{"compound": "F/a-HfO2 at 6.7 F atoms nm⁻²", "system": "surface Hf atom (bonded to 5 O and F, and to F of the adsorbate; 3.2 Å below the adsorbate-free surface's top heavy atom) beside reacted ClF3 (split into ClF2 (on Hf) and F (on Hf)), adsorbate coverage of 0.84 per nm²", "method": "HSE06 ΔSCF on r2SCAN+rVV10 geometries", "remark": "its lab check passed, but had no case like this; one small patch, and a learned potential made the glass; the surface is metastable, as it has a lower form; its calibration, in a metal, may not carry over; other products may be lower; less sure for a transition metal in a compound", "Hf 4f7/2 BE (vs. E_vac of the adsorbate-free surface, one-point calibration to experiment) [eV]": 22.51}